## Zr segregant at the Ta-terminated Ir(111)/WC-type TaN(0001) coincidence interface, one solute atom per 1.02 nm², matched at 16:13 surface cells, rotated by 13.9°, TaN strained by 2.7% and 2.7%
r2SCAN meta-GGA results
remark: not checked against measurements; an idealized interface, with no sites tried inside the TaN
segregation energy from a substitutional site in bulk Ir (negative if bound) (most stable site): 0.00 eV